Computed values

| Formula | Symmetry | Functional | Result |
|---|---|---|---|
| Li1 Lu2 O6 Sb1 | No. 1 | HSE06 hybrid DFT | calculated minimum direct energy gap 5.35 eV; density 7.36 g/cm^3; formation energy ΔE_cp relative to the most competing phases 32 meV/atom |
| KNaSi2O5 | P21 | r2SCAN meta-GGA | calculated minimum direct energy gap 5.14 eV |
| F13 Fe4 | No. 5 | r2SCAN+U | largest atomic magnetic moment 4.07 μ_B; saturation magnetization 0.05 T; ferromagnetic stabilization energy relative to the lowest competing magnetic order -158.9 meV per magnetic atom |
| Bi2 O4 Pb1 | No. 63 | r2SCAN+rVV10 | heat of formation -1.26 eV per atom |
| YAc2GaO6 | R-3 | HSE06 hybrid DFT | heat of formation -3.13 eV per atom |
| Al1 Bi2 Br1 O4 | No. 125 | r2SCAN+rVV10 | net magnetic moment μ 0.00 μB/atom |
| Ga1 Ge2 K1 Se6 | No. 1 | r2SCAN meta-GGA | average volume per atom 28.1 A^3/atom |
| MgCoGe | P4/nmm | GGA-PBE | average volume per atom 15.6 A^3/atom |
| Be1 O1 | No. 216 | derived from r2SCAN and from AFQMC on cohesion (with the RPA's size correction) | volume-normalised AFQMC cohesive energy 0.899 eV/Å³ |
| F1 Mg1 Na1 O4 S1 | No. 15 | HSE06 hybrid DFT | calculated minimum direct energy gap 7.88 eV |
| Br5 Ga1 Ge1 | No. 2 | r2SCAN+D4 | net magnetic moment μ 0.00 μB/atom |
| Ag1 F4 Mn1 | No. 14 | GGA-PBE | density 4.50 g/cm^3; formation energy ΔE_cp relative to the most competing phases -1 meV/atom; E_coh 3.82 eV per atom |